Formula; Symmetry; Functional; Result
rhombohedral K6PuBr8; No. 148; r2SCAN+rVV10 shifted to the HSE06 gap; "RI (long-wavelength limit) 1.70; electronic contribution to the dielectric constant 2.90; index of refraction n for 589 nm light 1.88; Δn (long-wavelength limit) 0.012; refractive-index anisotropy at 589 nm 0.031; direct absorption onset at α = 1 μm⁻¹ 2.13 eV"
LTT La2NiO4; -; r2SCAN+U shifted to the HSE06 gap; "RI (long-wavelength limit) 2.14; electronic contribution to the dielectric constant 4.56; index of refraction n for 589 nm light 2.19; Δn (long-wavelength limit) 0.063; refractive-index anisotropy at 589 nm 0.065; Abbe number (νd) 31"
monoclinic CmCO; No. 12; r2SCAN shifted to the HSE06 gap; "RI (long-wavelength limit) 2.21; electronic contribution to the dielectric constant 4.90; index of refraction n for 589 nm light 2.28; Δn (long-wavelength limit) 0.169; refractive-index anisotropy at 589 nm 0.189; Abbe number (νd) 24"
tetragonal Hf3Pt4Bi4; No. 121; r2SCAN shifted to the HSE06 gap+SOC; "RI (long-wavelength limit) 4.44; electronic contribution to the dielectric constant 19.7; index of refraction n for 589 nm light 4.92; Δn (long-wavelength limit) 0.154; refractive-index anisotropy at 589 nm 0.369; direct absorption onset at α = 1 μm⁻¹ 0.71 eV"
monoclinic SrThBr6; No. 12; r2SCAN+rVV10 shifted to the HSE06 gap; "RI (long-wavelength limit) 1.82; electronic contribution to the dielectric constant 3.32; index of refraction n for 589 nm light 1.86; Δn (long-wavelength limit) 0.031; refractive-index anisotropy at 589 nm 0.033; Abbe number (νd) 28"
SrGaAtO6; P-31c; r2SCAN shifted to the HSE06 gap; "RI (long-wavelength limit) 1.94; electronic contribution to the dielectric constant 3.74; index of refraction n for 589 nm light 2.01; Δn (long-wavelength limit) 0.090; refractive-index anisotropy at 589 nm 0.111; Abbe number (νd) 15"
monoclinic Ba3ScAl2O8; No. 12; r2SCAN shifted to the HSE06 gap; "RI (long-wavelength limit) 1.93; electronic contribution to the dielectric constant 3.74; index of refraction n for 589 nm light 2.12; Δn (long-wavelength limit) 0.260; refractive-index anisotropy at 589 nm 0.612; direct absorption onset at α = 1 μm⁻¹ 2.34 eV"
trigonal KNaNbCl6; No. 163; r2SCAN+rVV10 shifted to the HSE06 gap; "RI (long-wavelength limit) 1.77; electronic contribution to the dielectric constant 3.12; index of refraction n for 589 nm light 1.70; Δn (long-wavelength limit) 0.032; refractive-index anisotropy at 589 nm 0.097; direct absorption onset at α = 1 μm⁻¹ 1.73 eV"
orthorhombic MgSnF4; No. 36; r2SCAN shifted to the HSE06 gap; "RI (long-wavelength limit) 1.65; electronic contribution to the dielectric constant 2.73; index of refraction n for 589 nm light 1.68; Δn (long-wavelength limit) 0.017; refractive-index anisotropy at 589 nm 0.018; Abbe number (νd) 33"
monoclinic RbNaSnO3; No. 15; r2SCAN shifted to the HSE06 gap; "RI (long-wavelength limit) 1.73; electronic contribution to the dielectric constant 2.99; index of refraction n for 589 nm light 1.76; Δn (long-wavelength limit) 0.044; refractive-index anisotropy at 589 nm 0.049; Abbe number (νd) 31"
rhombohedral Rb4PoS; No. 166; r2SCAN shifted to the HSE06 gap+SOC; "RI (long-wavelength limit) 1.92; electronic contribution to the dielectric constant 3.70; index of refraction n for 589 nm light 2.14; Δn (long-wavelength limit) 0.017; refractive-index anisotropy at 589 nm 0.107; direct absorption onset at α = 1 μm⁻¹ 1.88 eV"
triclinic K2CaV2O7; No. 2; r2SCAN shifted to the HSE06 gap; "RI (long-wavelength limit) 1.82; electronic contribution to the dielectric constant 3.30; index of refraction n for 589 nm light 1.86; Δn (long-wavelength limit) 0.107; refractive-index anisotropy at 589 nm 0.114; Abbe number (νd) 29"
Bi3InS6; P21/m; r2SCAN shifted to the HSE06 gap+SOC; "RI (long-wavelength limit) 3.33; electronic contribution to the dielectric constant 11.1; index of refraction n for 589 nm light 4.10; Δn (long-wavelength limit) 0.321; refractive-index anisotropy at 589 nm 0.565; direct absorption onset at α = 1 μm⁻¹ 1.21 eV"
BaSr3Cu8(BO3)8; P222; r2SCAN shifted to the HSE06 gap; "RI (long-wavelength limit) 1.73; electronic contribution to the dielectric constant 3.00; index of refraction n for 589 nm light 1.76; Δn (long-wavelength limit) 0.210; refractive-index anisotropy at 589 nm 0.243; Abbe number (νd) 30"
C15H10Br2N2O2; P-1; r2SCAN+rVV10 shifted to the HSE06 gap; "RI (long-wavelength limit) 1.92; electronic contribution to the dielectric constant 3.68; index of refraction n for 589 nm light 2.05; Δn (long-wavelength limit) 0.675; refractive-index anisotropy at 589 nm 0.882; Abbe number (νd) 6.8"
Sr2ZrMoO6; P21/c; r2SCAN+U shifted to the HSE06 gap; "RI (long-wavelength limit) 2.23; electronic contribution to the dielectric constant 4.97; index of refraction n for 589 nm light 2.05; Δn (long-wavelength limit) 0.078; refractive-index anisotropy at 589 nm 0.454; direct absorption onset at α = 1 μm⁻¹ 1.77 eV"